First-principles data

Formula; Space group; System; Functional; Remark; ¹⁷⁷Hf HFC principal value A_ii (lowest in magnitude) [MHz]; Intermediate-magnitude principal value of the ¹⁷⁷Hf hyperfine tensor [MHz]; Principal component of A(¹⁷⁷Hf) with the largest absolute value [MHz]
monoclinic HfO₂; P2₁/c; La_Hf–Nb_Hf center, charge -1, spin 1/2, about C1 symmetry, nucleus: Hf with 7 O at 2.05 to 2.23 Å, 3.38 Å from the atom with the most spin; HSE06; "hardly checked against measurements for such a metal; the isotropic part lacks core polarization"; 16.5; 17.2; 18.0